crystal	case	functional	remark	core-level V 2p binding-energy shift (relative to vanadium (V, which isn't a vacancy) on Si's site at charge +1) [eV]	initial-state part of the V 2p shift (relative to vanadium (V, which isn't a vacancy) on Si's site at charge +1) [eV]	final-state (screening) part of the V 2p shift (relative to vanadium (V, which isn't a vacancy) on Si's site at charge +1) [eV]
4H-carborundum	defect pair of a vanadium atom occupying a silicon lattice site and a scandium atom occupying a silicon lattice site, 4H polytype, charge 0, on the Si site with 4 C at 1.88 to 1.89 Å and the Si site with 4 C at 1.89 to 1.90 Å, atom: V with 4 C at 1.83 to 1.96 Å, part of the defect	r2SCAN ΔSCF	such values missed their lab check, which had only other elements	-0.71	-0.74	0.03